DFT results

formula; case; method; remark; result
O-deficient site (V_O) with added N close to the a-HfO2/a-InGaZn4O7 interface; 1.8 Å into the amorphous InGaZn4O7 from interface 1; r2SCAN; "one site in one model; a lower structure may be missing; includes a wider rearrangement of the stack; not checked against measurements"; "energy change on passivation, atoms exchanged with N2 molecules, Fermi level at midgap of amorphous InGaZn4O7 (negative if exothermic) 2.00 eV; energy change on passivation from NH3, evolving 3/2 H2, with the Fermi level at midgap of amorphous InGaZn4O7 (exothermic < 0) 2.99 eV"
Ga-doped Si (Fd-3m, 3.9×10²⁰ cm⁻³, 0.781 at.% substitutional Ga); periodic array of neutral dopants, at the undoped r2SCAN lattice, no spin-orbit coupling; TASK on r2SCAN geometries; not checked against measurements; "relative band velocity at EF (doped/undoped, with the dopant-array band-folding correction) 0.97; Fermi-surface spectral weight of the unfolded band 91 %; projection of the band onto Ga atoms at the Fermi surface 4.4 %; fraction of the band on the replaced host atom prior to doping, at the Fermi surface 0.8 %"
gaseous IrO2Br; name: bromodioxoiridium; binary-encounter-Bethe (BEB) theory on Hartree-Fock orbitals with an ωB97M-V threshold; "not checked against measurements; Hartree-Fock's electronic state may differ from DFT's"; "σ_ion (total, electron impact, 12 eV) 0.177 Å²; σ_ion (total, electron impact, 15 eV) 0.980 Å²; σ_ion (total, electron impact, 20 eV) 2.99 Å²; σ_ion (total, electron impact, 30 eV) 6.24 Å²; σ_ion (total, electron impact, 50 eV) 9.15 Å²; σ_ion (total, electron impact, 70 eV) 9.97 Å²"
gaseous B(CH2SiMe3)Cl2; name: dichloro(trimethylsilylmethyl)borane; r2SCAN-D4//ωB97X-D3(BJ); -; adiabatic ionisation potential (AIP) 9.26 eV
gas-phase reaction ZnCl(NSi2H6) → ZnCl + NSi2H6; NSi2H6: disilylamido; a collision-limit estimate on PBE0-D3(BJ); not checked against measurements; "log10 of an upper bound on the high-pressure rate constant in s⁻¹ at 200 °C -21.0; log10 of an upper bound on the high-pressure rate constant in s⁻¹ at 300 °C -14.0; log10 of an upper bound on the high-pressure rate constant in s⁻¹ at 400 °C -9.1"
amorphous InGaZnO4 (cooled at 3 K/ps); "Ga atom (bonded to 4 O; 2.99 Å from the defect) at an O vacancy holding one H (charge -1; as H on metal; the missing O was bonded to 2 Ga and 1 Zn; nearest metals Ga at 1.6 Å, Zn at 1.7 Å, Ga at 2.1 Å, Ga at 3.1 Å and Zn at 3.5 Å)"; r2SCAN; "not checked against measurements; a learned potential made the glass; it may ionize in a larger cell; metals trap two of the electrons, and in HSE06 such forms are almost never as stable as charge +1; without the cell's charged background, about 0.2 eV higher per unit of positive charge; with the core hole its sign may differ"; "initial-state gallium 1s core-electron binding energy minus its mean value in the film without defects 0.03 eV; initial-state Ga 1s core-level binding energy shift relative to the same atom in the defect-free structure 0.03 eV"
isolated neutral Mg–Zn atom pair; lowest electronic state found, relative to the separate atoms; scalar-relativistic r2SCAN; not checked against measurements; "interaction energy at a separation of 0.5 Å 716.5 eV; interaction energy at a separation of 0.6 Å 415.9 eV; interaction energy at a separation of 0.7 Å 254.2 eV; interaction energy at a separation of 0.8 Å 153.2 eV; interaction energy at a separation of 0.9 Å 92.96 eV; interaction energy at a separation of 1 Å 58.26 eV"
amorphous ternary oxide containing gallium and zinc in a mole ratio of 1 to 2; "O atom (bonded to 1 Ga and 2 Zn; to 1 Ga and 3 Zn without the defect; 2.85 Å from the defect) at an O vacancy (charge +2; the missing O was bonded to 1 Ga and 2 Zn; nearest metals Zn at 2.5 Å, Zn at 2.5 Å, Ga at 2.9 Å, Ga at 3.1 Å and Ga at 3.4 Å)"; LAK on r2SCAN geometries; "such values missed their lab check; a learned potential made the glass; includes a lasting rearrangement of the glass"; C_Q(¹⁷O) 5.77 MHz